Q: What does transition-state theory on optB88-vdW//r2SCAN+rVV10 (no better than guessing on published processes) give for the initial uptake of MoCl5 with no inhibitor on bare Rh(111) versus amorphous SiO2 with 4.1 OH per nm² (precursor at 10 Pa) (remark: r2SCAN+rVV10 missed its lab check on sticking probabilities; first steps on ideal surfaces, not a film's selectivity; one patch of a glass that a learned potential made; the slab has a lower form; this approach missed its lab check on selectivity; uptake on Rh(111) may be too high; uptake on SiO2 may be too low)?
A: The log10 of the relative uptake rate on Rh(111) versus SiO2 at 250 °C is 0.0, the log10 of the relative uptake rate on Rh(111) versus SiO2 at 400 °C is 0.4 and the log10 of the relative uptake rate on Rh(111) versus SiO2 at 550 °C is 1.0.